Ca on Al's site next to Zn on Al's site in wurtzite AlN (space group P63mc) (charge -1, spin 1/2, about Cs symmetry, nucleus: Al with 4 N at 1.87 to 1.90 Å, 4.5 Å from the atom with the most spin, mean of 2 alike) was studied in hybrid DFT (HSE06) (remark: rough, as it's sensitive to the k-mesh; the isotropic part lacks core polarization), where its ²⁷Al isotropic hyperfine coupling constant equals 2.40 MHz and its b(²⁷Al) = (A_∥ − A_iso)/2 equals 1.24 MHz.
Within r2SCAN on HSE06 geometries, the Ga-Zr pair (Ga_Al–Zr_Al) in alpha-aluminum(III) oxide (charge 0, spin 1/2, about C1 symmetry, nucleus: Al with 6 O at 1.82 to 1.98 Å, 3.64 Å from the atom with the most spin) (remark: this charge is never the stable one; the isotropic part lacks core polarization) is found to have a ²⁷Al isotropic hyperfine coupling constant of 17.2 MHz and a b(²⁷Al) = (A_∥ − A_iso)/2 of 0.92 MHz.